{"formula": "monoclinic Mo1 Re1 S8 Ta2", "sg": "Cm, No. 8", "case": "two-dimensional crystal, 1L", "xc": "vdW-DF", "density of states within about 0.2 eV of the Fermi level [states/eV per atom]": 0.342}
{"formula": "monoclinic Mo2 S5 Ta2 Te3", "sg": "Cm, No. 8", "case": "Br atom occupying a S lattice site (Br_S) (site 3 of 5), sublattice concentration 1/10", "xc": "vdW-DF-C09", "remark": "doubtful", "density of states within about 0.4 eV of the Fermi level [states/eV per atom]": 0.368}
{"formula": "monoclinic Nb1 O5 Ta1", "sg": "P2_1/m, No. 11", "case": "neutral Nb interstitial (Nb_i), 28-atom simulation cell", "xc": "HSE06+D3(BJ)-ATM", "theoretical widest gap near the Fermi level [eV]": 2.286, "theoretical gap between filled and empty levels [eV]": 0.175, "net spin moment of the cell [μB]": 1, "largest spin moment on one atom [μB]": 0.570}
{"formula": "rhombohedral Bi2Se3", "sg": "R-3m, No. 166", "case": "two-dimensional crystal, 3 ML", "xc": "PBE+D3(BJ)", "electron affinity [eV]": 5.1}
{"formula": "monoclinic H1 Ta1 V1(010)", "sg": "Cm, No. 8", "case": "4.8 Å thick film", "xc": "MACE-MPA-0 (machine-learned potential)", "surface energy [J/m²]": 2.5}
{"formula": "PtCu2Al2", "sg": "C2/m", "case": "(001) surface, 4.5 Å film", "xc": "GGA-PBEsol", "work function [eV]": 4.1}
{"formula": "rhombohedral Bi2 Ge1 Te4", "sg": "R3m, No. 160", "case": "two-dimensional crystal, 2 ML", "xc": "rev-vdW-DF2", "mean distance to the nearest neighbour [Å]": 3.034, "height between the outermost atoms [Å]": 25.31, "mean spacing of the layers [Å]": 14.04}
{"formula": "Sr2PbSnO6", "sg": "C2/m", "xc": "HSE06@PBE", "theoretical band gap [eV]": 1.8}
{"formula": "NaI", "sg": "I4/mmm", "case": "under -1.2% of biaxial strain in the (001) plane", "xc": "GGA-PBEsol", "lattice constant a [Å]": 4.466, "lattice constant c [Å]": 6.436}
{"formula": "cubic Al1 Sb1(110)", "sg": "F-43m, No. 216", "case": "19.5 Å thick film", "xc": "r²SCAN", "electron affinity [eV]": 4.2, "experiment": "electron affinity 3.65 eV (single crystal, (110) face, photoelectric threshold minus gap)"}
{"formula": "trigonal I2 Mn1", "sg": "P-3m1, No. 164", "xc": "HSEsol", "remark": "not the ground state", "net moment [μB per atom]": 1.7}
{"formula": "B2 PdAl", "sg": "Pm-3m, No. 221", "xc": "GGA-PBE", "remark": "doubtful: the run may have ended in a false, metastable or unconverged electronic or spin state", "density of states within about 0.2 eV of the Fermi level [states/eV per atom]": 0.469, "mean Fermi velocity [10⁵ m/s]": 5.870}
{"formula": "HfZr2N3", "sg": "I4/mmm", "case": "neutral Hf-on-Zr antisite, 30-atom cell", "xc": "GGA-PBE", "density of states within about 0.4 eV of the Fermi level [states/eV per atom]": 0.326}
{"formula": "hexagonal Mo3 N4 W1", "sg": "P-6m2, No. 187", "case": "neutral Mo-on-W antisite (Mo_W), 32-atom supercell, elemental reference states", "xc": "GGA-PBE", "defect formation energy [eV]": -0.2}
{"formula": "orthorhombic Ag1 Cd1 In1(110)", "sg": "Fmmm, No. 69", "case": "4.7 Å thick film", "xc": "DFT-LDA", "surface energy [J/m²]": 0.8}
{"formula": "ZB InP(110)", "case": "18.7 Å thick film", "xc": "Vashishta (force field)", "surface energy [J/m²]": 0.6, "experiment": "surface energy 0.86 J/m² ((110) face, fracture surface energy)"}
{"formula": "hexagonal Hf1 N2 W1", "sg": "P-6m2, No. 187", "xc": "DFT-LDA", "energy of formation [eV per atom]": -1.3}
{"formula": "NiAsSe", "sg": "P213", "case": "neutral Se-on-Ni antisite, 24-atom cell, from the pure elements", "xc": "GGA-PBE", "defect formation energy [eV]": 2.0}
{"formula": "Mg1 Se1", "case": "(11-20)-oriented slab, with a thickness of about 8 Å", "xc": "GGA-PBEsol", "electron affinity [eV]": 3.4}
{"formula": "orthorhombic Al1 As1 Ga1 Sb1", "sg": "I2_12_12_1, No. 24", "xc": "GW (G₀W₀@PBEsol)", "theoretical band gap [eV]": 1.2}
{"formula": "SnSiO4", "sg": "P21", "case": "(001) surface, 9.4 Å film", "xc": "GGA-PBEsol", "theoretical smallest direct gap [eV]": 2.520}
{"formula": "tetragonal Cr2 Mn1 O4", "sg": "I4_1/amd, No. 141", "case": "Al atom occupying a Mn lattice site (Al_Mn), sublattice concentration 1/4", "xc": "DFT-LDA", "remark": "doubtful: the moment doesn't fit the electron count, so bands are partly filled on this k-mesh", "net spin moment of the cell [μB]": 8.569, "largest spin moment on one atom [μB]": 4.546}
{"formula": "rhombohedral Cr1 Cu1 Se2(11-20)", "sg": "R3m, No. 160", "case": "7.4 Å thick film", "xc": "r²SCAN", "work function [eV]": 5.0}
{"formula": "β-CuGaO2(100)", "case": "8.0 Å thick film", "xc": "BLYP", "remark": "doubtful: it includes the strain energy of another functional's geometry", "surface energy [J/m²]": 0.7}